First-principles data

- MoC [P3m1, #156], under biaxial strain of +3% in the (0001) plane, other dimensions fixed: DFT-LDA mean nearest-neighbour distance 2.064 Å, shortest center-to-vertex distance in the C coordination polyhedron 2.029 Å, longest C–neighbour distance in the first coordination sphere 2.205 Å
- Ti4Ge3C [Pm, #6]: PET-OMAD-S (machine-learned potential) min. optical phonon freq. at Γ (imag. as negative) 97.68 cm⁻¹
- LiInO [C2/m, #12]: DFT (PBE) near-Fermi-level density of states (DOS, window half-width ≈ 0.4 eV) 0.135 states/eV per atom
- GaAgK2H6 [Fm-3m, #225], at a pressure of 3 GPa: PBE+D3(BJ) near-Fermi-level density of states (DOS, window half-width ≈ 0.2 eV) 0.096 states/eV per atom